First-principles data

When rhombohedral GeSbH4Cl3 (space group #160) is calculated with r2SCAN+D4, the ρ is 2.36 g cm⁻³ and the energy relative to the most stable decomposition products is 93 meV atom⁻¹.
We ran r2SCAN meta-GGA on rhombohedral K3AuSe2 (space group #167) and found that its formation energy per atom is -1.13 eV atom⁻¹.
When LiH6AsO6 (space group P3) (gap: HSE06, wavelength: 589, thickness: 500) is calculated with an independent-particle absorption spectrum (r2SCAN+rVV10, shifted to HSE06's gap), the Abbe's number is 73.5.
When rhombohedral LaBiTe3 (space group #160) is calculated with rev-vdW-DF2, the cell volume per atom is 36.6 Å3/atom.
When monoclinic KV2O4 (space group #12) is calculated with r2SCAN meta-GGA, the cell volume per atom is 13.4 Å3/atom.
When cubic KSrWMoO6 (space group #216) is calculated with r2SCAN+U, the ρ is 6.50 g cm⁻³ and the energy relative to the most stable decomposition products is -24 meV atom⁻¹.
When tetragonal NaZnAs (space group #129) is calculated with GGA-PBE, the computed band gap is 0.36 eV.
We ran r2SCAN+D4 on cubic BiIrTe (space group #198) and found that its ρ is 12.54 g cm⁻³ and its energy relative to the most stable decomposition products is -95 meV atom⁻¹. Experimentally, BiIrTe (mayingite, Pa-3) has a density of 12.77 g/cm³ (from X-ray cell).
We ran r2SCAN meta-GGA on tetragonal actinium iodide (AcI3) (space group #87) and found that its net magnetic moment μ is 0.00 μB per atom.
We ran r2SCAN meta-GGA on HfFeSi (space group Pnma) and found that its net magnetic moment μ is 0.67 μB per atom.
When rhombohedral BiGa(BO3)2 (space group #148) is calculated with r2SCAN meta-GGA, the formation energy per atom is -2.16 eV atom⁻¹.
We ran DD-r2SCANH with spin-orbit coupling on rhombohedral Ca3PbHgO6 (space group #167) and found that its DD-r²SCANH E_g(min. direct) − E_g(fundamental) is 0.07 eV.